Computed values

A substitutional Hf impurity at the Ta site in Li2TaNbS6 (Pmc21, no. 26) (1 in 4) was studied in GGA-PBE, where its energy of substitution equals -0.49 eV.